Crystal, Symmetry, Functional, "Near-Fermi-level density of states (DOS, window half-width ≈ 0.2 eV) [states/eV per atom]", DOS spin polarization near EF [%], Largest local spin magnetic moment μ_spin [μ_B]
Cu4MnS5, I-4, BEEF-vdW, 0.608, 25.01, 2.266